Calculated properties

Cu2Pd3Sr (P6/mmm) (same cell size and shape as SrPd3Au2) was studied in DFT-PBEsol, where its optical reflectivity at a wavelength of 589 nm equals 60.53 %, its index of refraction at 589 nm equals 2.341, its absorption index k at 589 nm equals 3.544, its index of refraction at 193 nm equals 0.997 and its absorption index k at 193 nm equals 1.341.
ZnMg5 (Amm2) was studied in HISS, where its calculated band gap equals 0.00 eV.